Simulation summary

crystal, symmetry, case, theory, result
NiRuIr, Imm2, 99Ru Mössbauer spectrum, DFT-r2SCAN, Ru IS vs. Ru metal -0.05 mm/s; signed quadrupole coupling constant (QCC) of Ru -0.17 mm/s; principal component of the electric field gradient at the ruthenium site -2.14 ×10²¹ V/m²; asymmetry parameter of the electric field gradient at Ru 0.61
Zr2Ir, "Pnma, orthorhombic", -, DFT-r2SCAN, interband ε_2 averaged over 800–2500 nm 32
CaZn2TcN4, "Pmn21, orthorhombic", -, DFT-r2SCAN, cell volume per atom 13.3 Å^3/atom
Mg2ScO2(PO4), "C2/c, monoclinic", -, DFT-r2SCAN, electron effective mass in a direction tilted 2 degrees from the c axis 12 mₑ; m_e* along b 41 mₑ
Ca3Cr2H12, "P-3m1, trigonal", -, DFT-r2SCAN, E_above_hull 35 meV/atom; E_coh 2.80 eV atom⁻¹; mass density 2.23 g/cm3
C5H10N7NaO2, "P-1, triclinic", -, DFT-HSE06, calculated band-gap energy 6.36 eV
KAl5S8, "C2/m, monoclinic", -, DFT-HSE06, calculated minimum direct band gap 3.47 eV; calculated E_g (with SOC) 3.22 eV
Hg2SiF5, Cm, -, r2SCAN+rVV10, "L* (CIELAB colour) 67; CIELAB a* (+ red, − green) 0.00; b* value 1; CIE 1976 a,b chroma 1"
Sr4Mg3Ga, "P4/mmm, tetragonal", -, DFT-r2SCAN, elastic constant C11 36.4 GPa; elastic constant C12 16.0 GPa; elastic constant C13 18.4 GPa; elastic constant C33 31.5 GPa; elastic constant C44 24.9 GPa; elastic constant C66 19.9 GPa
Mn4CrSe8, "R-3m, rhombohedral", -, DFT-r2SCAN, calculated band-gap energy 0.00 eV
La3Pd2Au4, "C2/m, monoclinic", -, DFT-r2SCAN, unscreened free-carrier plasma energy ħω_p 3.94 eV; lowest principal unscreened plasma frequency 3.42 eV; lowest volume plasmon energy E_p 11.07 eV; Q_LSP (−ε′/ε″) at 633 nm 0.12; absorptance averaged over the solar spectrum in the opaque limit 45 %; visible light transmittance of a 10 nm film 42 %
C14H12S6, "C2/c, monoclinic", -, r2SCAN+rVV10, average Bader charge of C -0.13 e; average Bader charge of H 0.04 e; average Bader charge of S 0.22 e
BaSnS2, P21/c, -, r2SCAN+rVV10, mean Bader atomic volume of barium 26.8 Å^3; mean Bader atomic volume of tin 26.7 Å^3; mean Bader atomic volume of sulfur 30.9 Å^3
K2Cu(CO3)2, "Fdd2, orthorhombic", -, DFT-r2SCAN, magnetic moment on the copper atom 0.66 μB
cupromolybdite (Cu3Mo2O9), -, -, DFT-r2SCAN, conduction-band density-of-states effective mass 12 mₑ; effective density of states for electrons at T = 300 K 9.9e+20 cm^-3; splitting between the lowest CB and the next like-spin CB 0.00 eV; hole effective mass 16 mₑ; hole DOS effective mass 12 mₑ; effective density of states at the valence band edge at 300 K 1.1e+21 cm^-3
Ca2BN2Cl, Pnma, -, DFT-r2SCAN, average Bader charge of Ca 1.56 e; average Bader charge of B 2.13 e; average Bader charge of N -2.20 e; average Bader charge of Cl -0.84 e
CrVO3, "R3c, rhombohedral", -, r2SCAN+U, B/G 2.16; longitudinal wave velocity 8.55 km s⁻¹; sound velocity v_T (shear mode) 4.57 km s⁻¹; Debye velocity 5.11 km s⁻¹; θ_D 707 K; minimum lattice thermal conductivity 2.1 W/m-K
C40H24CuN6O6, "P-1, triclinic", -, r2SCAN+rVV10, net spin moment 0.01 μB per atom
TaRhCu, "Ama2, orthorhombic", -, DFT-r2SCAN, interband contribution to ε_2 at 3 eV 24; interband contribution to ε_2 at 5 eV 13
In2Sn, "R-3m, rhombohedral", -, DFT-r2SCAN, optical absorption per unit volume of a small spherical particle in water between 400 and 700 nm 4.6 μm²/μm³; optical absorption per unit volume of a small spherical particle in water between 700 and 1350 nm 1.7 μm²/μm³
FeRu4Zn2Ge, "P4/mmm, tetragonal", -, DFT-r2SCAN, 4s orbital population per Ge atom (occupied states) 1.3; centroid of the occupied Ge 4s PDOS (E_F = 0) -9.71 eV; 4p orbital population per Ge atom (occupied states) 2.9; centroid of the occupied Ge 4p PDOS (E_F = 0) -4.43 eV
IrNb3S8, "C2/c, monoclinic", -, r2SCAN+rVV10, ħω_p 2.05 eV; root-mean-square Fermi velocity 3.11 ×10⁵ m/s; resistivity–mean free path product (ρλ) 37.5 ×10⁻¹⁶ Ω m²; lowest plasma frequency ω_p 0.74 eV; maximum Drude plasma frequency 2.57 eV; ρλ along the most favorable axis 25.4 ×10⁻¹⁶ Ω m²
TiTcFeSb, F-43m, -, r2SCAN shifted to the HSE06 gap, static index of refraction (electronic only) 4.45; electronic part of the relative permittivity (ε_el) 19.8; refractive index at 589 nm 5.42; direct absorption onset at α = 1 μm⁻¹ 1.78 eV; calculated excess of the optical onset over the energy gap 0.45 eV; direct absorption onset at α = 10 μm⁻¹ 2.30 eV
quadruple perovskite TmCu3Mn4O12, Im-3, -, r2SCAN+U, elastic constant C11 361 GPa; elastic constant C12 155 GPa; elastic constant C44 112 GPa